Simulation summary

1. orthorhombic lead(II) selenide (Cmcm), 2D form, 2 layers: GLLB-SC electron effective mass 0.15 m_e
2. trigonal WSeTe (P3̄m1), 2D form, 2 layers: r2SCAN+D3(BJ) electron effective mass 0.36 m_e
3. triclinic In₃GaAl₂P₂As₄ (P1): PBEsol electron effective mass 0.06 m_e
4. rhombohedral Mg₈Te₃SSe₄ (R3̄m): PBEsol electron effective mass 0.25 m_e
5. rock-salt caesium fluoride: r²SCAN electron effective mass 0.42 m_e
6. rhombohedral Ta₂MoWO₁₁ (R3m): PBE+D3(BJ) electron effective mass 0.72 m_e
7. ZnSiCl₆, 2D form: LDA electron effective mass 1.96 m_e
8. monoclinic Al₆Ga₂PAs₇ (Cm): PBE electron effective mass 0.10 m_e
9. monoclinic Sc₃Al₂InN₆ (Cm): vdW-DF-cx electron effective mass 0.52 m_e
10. ScCdInO4 (R3m): r²SCAN electron effective mass 0.28 m_e
11. Sr4Mg2P3Cl3 (C2/m): r²SCAN (remark: doubtful: the gap is so narrow that the bands may be inverted) electron effective mass 0.29 m_e
12. MnP₂SnSeS₅, 2D form: r²SCAN electron effective mass 1.18 m_e